At the HSEsol level, a neutral Sc vacancy in Sc3Ru3Ge2Si (P-62m) (27-atom cell) shows an electronic DOS in a window of about ±0.4 eV centered on the Fermi energy of 0.358 states/eV per atom.
According to HSE06, the point defect W_Ti (site 2 of 2) in CSnTi3 (C2/m) (substitution level 1/18) has a substitutional energy of 1.60 eV.
At the r2SCAN level, the point defect Ti_Si× (next to 6 Mo) in C2MoSiTi2 (P-6m2) (48-site supercell) shows an electronic DOS in a window of about ±0.4 eV centered on the Fermi energy of 0.380 states/eV per atom.
At the PBEsol level, the point defect Ag_W in ReO3-type O3W (substitution level 1/8) (remark: doubtful: the cell isn't fully relaxed) shows a substitutional energy of 12.68 eV.
At the r2SCAN level, the (100) surface of MnFe2Ni (I4/mmm) (6.9 Å film) shows a magnetic moment of 2.51 μB/atom.
According to HSE06, the point defect Ba_Sr in Ga4Ir2RuSr (R-3m) (substitution level 1/4) has an electronic DOS in a window of about ±0.4 eV centered on the Fermi energy of 0.298 states/eV per atom.
According to r2SCAN+D3(BJ)-ATM, the point defect Va_O× (next to 3 In and 1 Zn) in ordered Mg0.5Zn0.5In2O4 (R3m) (28-atom cell, μ_i = μ_i(pure element)) has an E_f of 4.56 eV.
According to LDA, the point defect Sc_W in ordered W0.25Mo0.75Se2 (P-6m2) (substitution level 1/4) (remark: doubtful) has a total magnetic moment per cell of 0.000 Bohr magnetons and a maximum spin magnetic moment on a single atom of 0.000 Bohr magnetons.
According to HSE06, the point defect Va_In× (12-fold site) in CoHfIn5 (P4/mmm) (28-atom cell, μ_i = μ_i(pure element)) (remark: doubtful: it includes the strain energy of another functional's geometry) has an E_f of 0.25 eV.
According to PBEsol, Cl6IRb (R-3m) has a m_h* (harmonic average over directions) of 0.524 m₀ and a median photon energy hν for optical transitions of 3.745 eV.
According to PBEsol, the point defect Va_Na× in Cs2H6MnNa (P-3m1) (60-site supercell) has a total magnetic moment per cell of 13 Bohr magnetons and a maximum spin magnetic moment on a single atom of 2.004 Bohr magnetons.
According to LDA, In2S4Sr (I422) has a calculated energy band gap of 2.02 eV.